Calculated properties

1. In4GaB3N8 [P3m1]: PET-OMAD-S (machine-learned potential) softest optical mode frequency at q = 0 (negative if unstable) -177.5 cm^-1
2. La2YScO6 [Pm]: SevenNet-l3i5 (machine-learned potential) softest optical mode frequency at q = 0 (negative if unstable) 82.03 cm^-1
3. NiIr₃Si₈ [R3̄m]: PET-OMat-S (machine-learned potential) softest optical mode frequency at q = 0 (negative if unstable) 51.29 cm^-1
4. SiGe [P-6m2], -0.5% biaxial strain in the (10-10) plane: LDA softest optical mode frequency at q = 0 (negative if unstable) 69.97 cm^-1